crystal  space group  system  method  result
K2BF6  Cm  -  vdW-DF  density of electronic states g(E) within roughly 0.4 eV on either side of the Fermi level 0.300 states/eV per atom
RuCo2Ni2Al5  Amm2  (010) surface, slab thickness = 6.0 Å  PBEsol  calculated VBM–CBM gap 0.00 eV
FrRbMnF6  F-43m  -  HSE06  net magnetic moment μ 0.33 μB per atom
Ta3Au2  I4/mmm  -  SevenNet-l3i5 (machine-learned potential)  VRH shear modulus G 37.59 GPa; Young's modulus (Voigt–Reuss–Hill average) 105.5 GPa; elastic modulus C11 222.5 GPa; elastic modulus C12 178.5 GPa; elastic modulus C13 160.1 GPa; elastic modulus C33 207.5 GPa